| Formula | Symmetry | Case | Method | Remark | Isotropic ²³Na HFCC [MHz] | ²³Na axial hyperfine parameter b (with A∥ = a + 2b) [MHz] |
|---|---|---|---|---|---|---|
| alpha-quartz SiO2 | P3221 | Al on Si's site next to interstitial Na, charge +1, spin 1/2, about C1 symmetry, nucleus: Na with 6 O at 2.18 to 2.55 Å, part of the defect, 3.45 Å from the atom with the most spin | r2SCAN on HSE06 geometries | HSE06, which gave the structure, may spread the hole too far; the isotropic part lacks core polarization | -0.06 | 0.33 |
| magnesium oxide | Fm3̄m, no. 225 | Na–vacancy complex (Na(Mg)–V(Mg)), charge -1, spin 1, about C2v symmetry, nucleus: Na with 6 O at 2.21 to 2.25 Å, part of the defect, 2.25 Å from the atom with the most spin | PBEsol on HSE06 geometries | the isotropic part lacks core polarization | -3.94 | -0.42 |